Crystal	Symmetry	Case	Functional	Result
Bi₃Sb₃S₄Te₅	P1	-	r2SCAN+D3(BJ)	lattice constant a 4.184 angstrom; b-axis length 10.25 angstrom; c-axis length 11.03 angstrom; D_calc 6.484 g/cm³; average nearest-neighbor distance 2.827 angstrom; average spacing between adjacent layers 9.939 angstrom
MnNi5P	P4/mmm	Pt substituting for Ni (11-fold site), 1 in 20	DFT (r2SCAN)	lattice constant a 3.589 angstrom; c-axis length 6.290 angstrom; average distance from the dopant site to its 2 nearest neighbors 2.331 angstrom; change in average atomic volume 1.962 %
MgZr₆Sn	P-6m2	substitutional Pb impurity at the Sn site, site fraction 1/6	DFT (r2SCAN)	lattice constant a 6.333 angstrom; c-axis length 5.176 angstrom; average distance from the dopant site to its 12 nearest neighbors 3.175 angstrom; change in average atomic volume 0.274 %
B8 AlAs	-	substitutional Br impurity at the As site, site fraction 1/24	DFT-PBEsol	lattice constant a 3.741 angstrom; c-axis length 6.000 angstrom; average distance from the dopant site to its 6 nearest neighbors 2.799 angstrom; change in average atomic volume 1.027 %
InGa₃As₃Sb	P3m1	-	DFT (r2SCAN)	lattice constant a 4.160 angstrom; c-axis length 13.74 angstrom
LiNbTe2	P63/mmc	-	DFT (r2SCAN)	lattice constant a 3.792 angstrom; c-axis length 14.75 angstrom
MgCrGaS4	Imma	-	DFT (r2SCAN)	lattice constant a 7.220 angstrom; b-axis length 7.229 angstrom; c-axis length 10.28 angstrom
β-SrSi₂	I4₁/amd	substitutional Zr impurity at the Sr site, site fraction 1/10	DFT (r2SCAN)	lattice constant a 4.410 angstrom; c-axis length 13.66 angstrom; average distance from the dopant site to its 12 nearest neighbors 3.152 angstrom; change in average atomic volume -2.778 %